DFT results

crystal, space group, case, method, "distance from the Te atom to its nearest neighbour, As (charge 0) [Å]", displacement of the Te atom from the lattice site (charge 0) [Å]
As2Se3, C2/m, "Te on Se's site, on the 4i site with 3 As neighbours at a mean 2.62 Å", r2SCAN+rVV10, 2.69, 0.20